First-principles data

When LaY3Lu4O12 (space group Pm) is calculated with GGA-PBEsol, the mean distance from La to its 8 nearest neighbours is 2.622 Å and the mean distance from Y to its 8 nearest neighbours is 2.536 Å.
When LaTaO4 (space group C2/c) is calculated with r²SCAN, the mean distance from La to its 8 nearest neighbours is 2.509 Å.
We ran r²SCAN on SrLaF5 (space group C2/c) and found that its mean distance from La to its 8 nearest neighbours is 2.406 Å.